| Crystal | System | Theory | Remark | Result |
|---|---|---|---|---|
| a-In–Ga–Zn–O with cation ratio In:Ga:Zn = 1:3:2 | mean spectrum of 8 random O atoms, pristine, quenched model 2, 1 eV broadening, energies calibrated against the measured ZnO peak | r²SCAN with a full core hole | such values missed their lab check; a learned potential made the glass | O K-edge onset energy (σ = 0.25 Mb) 532.44 eV; center of mass of the O K-edge XAS spectrum between 528 and 548 eV 538.60 eV; E_peak of the O K-edge absorption (single peak) 534.6 eV |
| indium gallium oxide (amorphous, 1 In per 1 Ga) | O atom (neighbours In at 2.12 Å (which has 5 O), In at 2.17 Å (6 O), In at 2.20 Å (6 O), In at 2.30 Å (6 O)), pristine, quenched model 3, 1 eV broadening, energies calibrated against the measured ZnO peak | r²SCAN with half a core hole | such values missed their lab check; a learned potential made the glass | O K-edge onset energy (σ = 0.25 Mb) 531.77 eV; center of mass of the O K-edge XAS spectrum between 528 and 548 eV 538.33 eV; O K-edge NEXAFS peak position (1st of 4) 533.2 eV; absorption peak position E_peak at the O K edge (peak 2 of 4) 536.6 eV; O K-edge absorption peak energy (3rd of 4 peaks) 538.7 eV; oxygen K-edge absorption peak energy (4th of 4 peaks) 545.9 eV |